In2SnMoO8 (Cmmm)
functional: r2SCAN
harmonic mean of the directional hole effective masses: 1.827 m_0

CrB-type YSi (No. 63), As at the Si position, 1-in-16 replacement
functional: OFR2
remark: doubtful: it includes the strain energy of another functional's geometry
energy of substitution: -0.55 eV